Mg₆O₇Zn [R-3m], uniaxial ε_[11-20] = +2%, ε_⊥ = 0 | HSE06+D4 | calculated smallest direct gap: 5.228 eV
CuScO2 [P-6m2] | PBE | density: 4.647 g/cm³ | mean distance to the nearest neighbour: 2.123 Å | lattice constant a: 3.678 Å | lattice constant c: 4.286 Å | mean distance from the Sc site to its 4 nearest neighbours: 2.128 Å